compound & space group & method & result \\
\hline
MgCr2V2S8 & Imm2 & r2SCAN meta-GGA & electrons per atom (filled shells, Cr 3d) 4.7; band centre from the valence band top (filled shells, Cr 3d) -2.38 eV; electrons per atom (filled shells, V 3d) 3.6; band centre from the valence band top (filled shells, V 3d) -2.58 eV; electrons per atom (filled shells, S 3p) 4.7; band centre from the valence band top (filled shells, S 3p) -3.10 eV \\
Zn$_4$CuRhLa$_2$ & Amm2, orthorhombic & r2SCAN meta-GGA & electrons per atom (filled shells, Cu 3d) 9.7; band centre from the Fermi level (filled shells, Cu 3d) -3.48 eV; electrons per atom (filled shells, Zn 3d) 10; band centre from the Fermi level (filled shells, Zn 3d) -7.27 eV \\
CeTl$_2$CsCl$_6$ & P2$_1$/c, monoclinic & r2SCAN+U & electrons per atom (filled shells, Ce 4f) 1.2; band centre from the valence band top (filled shells, Ce 4f) -0.21 eV; electrons per atom (filled shells, Cl 3p) 5.5; band centre from the valence band top (filled shells, Cl 3p) -2.94 eV \\
NbK$_3$Te$_4$ & I$\bar{4}$3m, cubic & r2SCAN+rVV10 & electrons per atom (filled shells, K 3p) 6.0; band centre from the valence band top (filled shells, K 3p) -13.81 eV; electrons per atom (filled shells, Nb 4d) 4.0; band centre from the valence band top (filled shells, Nb 4d) -1.96 eV; electrons per atom (filled shells, Te 5s) 1.8; band centre from the valence band top (filled shells, Te 5s) -9.97 eV \\
Ba2Au3Al & Pmm2 & r2SCAN meta-GGA & electrons per atom (filled shells, Ba 5p) 6.0; band centre from the Fermi level (filled shells, Ba 5p) -13.92 eV; electrons per atom (filled shells, Au 5d) 9.8; band centre from the Fermi level (filled shells, Au 5d) -4.70 eV; electrons per atom (filled shells, Al 3p) 2.6; band centre from the Fermi level (filled shells, Al 3p) -2.32 eV \\
LiAcPuTe3 & P21/m & r2SCAN+rVV10 & electrons per atom (filled shells, Ac 6d) 2.0; electrons per atom (filled shells, Ac 5f) 0.4; band centre from the valence band top (filled shells, Ac 5f) -4.00 eV; electrons per atom (filled shells, Pu 6d) 2.0; electrons per atom (filled shells, Pu 5f) 5.7; band centre from the valence band top (filled shells, Pu 5f) -0.55 eV \\
LaWO4Br & C2/m & r2SCAN meta-GGA & electrons per atom (filled shells, O 2p) 4.7; band centre from the valence band top (filled shells, O 2p) -3.57 eV; electrons per atom (filled shells, Br 4p) 5.4; band centre from the valence band top (filled shells, Br 4p) -1.09 eV \\
SnN$_2$Te$_2$ & C2/m, monoclinic & r2SCAN+rVV10 & electrons per atom (filled shells, Te 5s) 1.8; band centre from the Fermi level (filled shells, Te 5s) -10.60 eV; electrons per atom (filled shells, Te 5p) 4.2; band centre from the Fermi level (filled shells, Te 5p) -1.98 eV \\
HoNd$_2$Rb$_3$Te$_6$ & C2/m, monoclinic & r2SCAN+rVV10 & electrons per atom (filled shells, Te 5p) 4.8; band centre from the valence band top (filled shells, Te 5p) -1.57 eV \\
ScNiBi$_2$O$_6$ & Pc, monoclinic & r2SCAN+U & electrons per atom (filled shells, Sc 3d) 1.2; band centre from the valence band top (filled shells, Sc 3d) -3.35 eV; electrons per atom (filled shells, O 2p) 5.0; band centre from the valence band top (filled shells, O 2p) -2.87 eV \\
UK$_2$B$_2$O$_7$ & C2/c, monoclinic & r2SCAN meta-GGA & electrons per atom (filled shells, B 2p) 1.1; band centre from the valence band top (filled shells, B 2p) -4.29 eV; electrons per atom (filled shells, O 2p) 4.7; band centre from the valence band top (filled shells, O 2p) -2.40 eV \\
AlHfY & P4/nmm, tetragonal & r2SCAN meta-GGA & electrons per atom (filled shells, Y 4d) 1.9; band centre from the Fermi level (filled shells, Y 4d) -1.30 eV; electrons per atom (filled shells, Hf 5d) 3.0; band centre from the Fermi level (filled shells, Hf 5d) -1.36 eV; electrons per atom (filled shells, Al 3p) 2.5; band centre from the Fermi level (filled shells, Al 3p) -1.62 eV \\
ScK$_2$Te$_3$O$_{12}$ & R$\bar{3}$m, rhombohedral & r2SCAN meta-GGA & electrons per atom (filled shells, K 3p) 6.0; band centre from the Fermi level (filled shells, K 3p) -11.61 eV; electrons per atom (filled shells, Sc 3d) 1.2; band centre from the Fermi level (filled shells, Sc 3d) -2.59 eV; electrons per atom (filled shells, Te 5s) 0.6; band centre from the Fermi level (filled shells, Te 5s) -9.59 eV \\
Mn$_2$AgSe$_4$ & Fd$\bar{3}$m, cubic & r2SCAN meta-GGA & electrons per atom (filled shells, Ag 4d) 9.7; band centre from the Fermi level (filled shells, Ag 4d) -4.13 eV; electrons per atom (filled shells, Mn 3d) 5.3; band centre from the Fermi level (filled shells, Mn 3d) -3.64 eV; electrons per atom (filled shells, Se 4p) 4.7; band centre from the Fermi level (filled shells, Se 4p) -3.30 eV \\
Al$_3$GaSc$_3$ & Imm2, orthorhombic & r2SCAN meta-GGA & electrons per atom (filled shells, Al 3p) 2.4; band centre from the Fermi level (filled shells, Al 3p) -2.82 eV \\
Na2FeH2F8 & C2/m & r2SCAN+U & electrons per atom (filled shells, Fe 3d) 5.4; band centre from the valence band top (filled shells, Fe 3d) -5.64 eV; electrons per atom (filled shells, H 1s) 0.3; band centre from the valence band top (filled shells, H 1s) -5.79 eV; electrons per atom (filled shells, F 2p) 5.6; band centre from the valence band top (filled shells, F 2p) -2.34 eV \\
AuTi$_3$H$_3$ & Pm$\bar{3}$n, cubic & r2SCAN meta-GGA & electrons per atom (filled shells, Ti 3d) 3.0; band centre from the Fermi level (filled shells, Ti 3d) -2.08 eV; electrons per atom (filled shells, Au 5d) 9.5; band centre from the Fermi level (filled shells, Au 5d) -5.02 eV; electrons per atom (filled shells, H 1s) 1.2; band centre from the Fermi level (filled shells, H 1s) -6.62 eV \\
MoNb & Pm$\bar{3}$m, cubic & r2SCAN meta-GGA & electrons per atom (filled shells, Nb 4d) 4.1; band centre from the Fermi level (filled shells, Nb 4d) -2.09 eV; electrons per atom (filled shells, Mo 4d) 5.2; band centre from the Fermi level (filled shells, Mo 4d) -2.00 eV \\
tetragonal cadmium diphosphide & - & r2SCAN meta-GGA & electrons per atom (filled shells, Cd 4d) 10; band centre from the valence band top (filled shells, Cd 4d) -8.36 eV; electrons per atom (filled shells, P 3p) 3.8; band centre from the valence band top (filled shells, P 3p) -3.34 eV \\
Cu4GaAl & C2/m & r2SCAN meta-GGA & electrons per atom (filled shells, Al 3p) 2.7; band centre from the Fermi level (filled shells, Al 3p) -4.43 eV \\
In$_2$Ag$_4$Ba$_3$ & C2/m, monoclinic & r2SCAN meta-GGA & electrons per atom (filled shells, Ba 5p) 6.0; band centre from the Fermi level (filled shells, Ba 5p) -14.09 eV; electrons per atom (filled shells, Ag 4d) 9.9; band centre from the Fermi level (filled shells, Ag 4d) -4.83 eV; electrons per atom (filled shells, In 5s) 1.6; band centre from the Fermi level (filled shells, In 5s) -5.28 eV \\
UTe4Br5 & P-1 & r2SCAN+rVV10 & electrons per atom (filled shells, U 6d) 2.2; electrons per atom (filled shells, U 5f) 2.8; band centre from the valence band top (filled shells, U 5f) -0.73 eV; electrons per atom (filled shells, Te 5s) 1.9; band centre from the valence band top (filled shells, Te 5s) -10.92 eV; electrons per atom (filled shells, Te 5p) 3.9 \\
GaZn$_6$Cu & P4/mmm, tetragonal & r2SCAN meta-GGA & electrons per atom (filled shells, Cu 3d) 9.8; band centre from the Fermi level (filled shells, Cu 3d) -3.50 eV; electrons per atom (filled shells, Zn 3d) 10; band centre from the Fermi level (filled shells, Zn 3d) -7.96 eV; electrons per atom (filled shells, Ga 4s) 1.7; band centre from the Fermi level (filled shells, Ga 4s) -6.63 eV \\
BaSrCdSb2 & Cmc21 & r2SCAN+rVV10 & electrons per atom (filled shells, Sb 5p) 4.8; band centre from the valence band top (filled shells, Sb 5p) -1.61 eV \\
Ru$_3$Pr$_2$Ge$_5$ & Ibam, orthorhombic & r2SCAN meta-GGA & electrons per atom (filled shells, Pr 5d) 2.3; band centre from the Fermi level (filled shells, Pr 5d) -2.73 eV; electrons per atom (filled shells, Ru 4d) 7.5; band centre from the Fermi level (filled shells, Ru 4d) -2.35 eV; electrons per atom (filled shells, Ge 4s) 1.3; band centre from the Fermi level (filled shells, Ge 4s) -9.00 eV \\
Bi$_3$Rh$_4$La$_2$Sb & P$\bar{4}$m2, tetragonal & r2SCAN meta-GGA & electrons per atom (filled shells, Bi 6s) 1.6; band centre from the Fermi level (filled shells, Bi 6s) -11.63 eV; electrons per atom (filled shells, Bi 6p) 3.2; band centre from the Fermi level (filled shells, Bi 6p) -3.58 eV; electrons per atom (filled shells, Sb 5s) 1.5; band centre from the Fermi level (filled shells, Sb 5s) -10.01 eV \\
Mo$_2$P$_4$O$_{15}$ & P2$_1$, monoclinic & r2SCAN+U & electrons per atom (filled shells, Mo 4d) 3.5; band centre from the valence band top (filled shells, Mo 4d) -4.39 eV; electrons per atom (filled shells, P 3p) 1.0; band centre from the valence band top (filled shells, P 3p) -6.45 eV; electrons per atom (filled shells, O 2p) 4.9; band centre from the valence band top (filled shells, O 2p) -3.94 eV \\
V4O5F7 & P1 & r2SCAN+U & electrons per atom (filled shells, V 3d) 2.9; band centre from the valence band top (filled shells, V 3d) -3.78 eV; electrons per atom (filled shells, O 2p) 4.6; band centre from the valence band top (filled shells, O 2p) -3.42 eV; electrons per atom (filled shells, F 2p) 5.6; band centre from the valence band top (filled shells, F 2p) -4.88 eV \\
BiInPt$_2$ & P$\bar{6}$m2, hexagonal & r2SCAN meta-GGA & electrons per atom (filled shells, Pt 5d) 9.0; band centre from the Fermi level (filled shells, Pt 5d) -3.33 eV; electrons per atom (filled shells, In 5s) 1.3; band centre from the Fermi level (filled shells, In 5s) -5.84 eV; electrons per atom (filled shells, In 5p) 1.9; band centre from the Fermi level (filled shells, In 5p) -3.54 eV \\
Pt$_4$Ba$_3$As$_4$ & Immm, orthorhombic & r2SCAN meta-GGA & electrons per atom (filled shells, Ba 5p) 6.0; band centre from the Fermi level (filled shells, Ba 5p) -13.26 eV; electrons per atom (filled shells, Pt 5d) 9.1; band centre from the Fermi level (filled shells, Pt 5d) -3.17 eV; electrons per atom (filled shells, As 4s) 1.8; band centre from the Fermi level (filled shells, As 4s) -11.09 eV \\
AgCsGeF$_6$ & P312, trigonal & r2SCAN meta-GGA & electrons per atom (filled shells, Ge 4p) 0.7; band centre from the valence band top (filled shells, Ge 4p) -5.68 eV; electrons per atom (filled shells, F 2p) 5.6; band centre from the valence band top (filled shells, F 2p) -3.78 eV \\
Ga$_3$Au$_4$AgLa$_2$ & P$\bar{4}$m2, tetragonal & r2SCAN meta-GGA & electrons per atom (filled shells, La 5d) 2.0; band centre from the Fermi level (filled shells, La 5d) -2.47 eV; electrons per atom (filled shells, La 4f) 0.2; band centre from the Fermi level (filled shells, La 4f) -1.85 eV; electrons per atom (filled shells, Ag 4d) 9.8; band centre from the Fermi level (filled shells, Ag 4d) -4.90 eV \\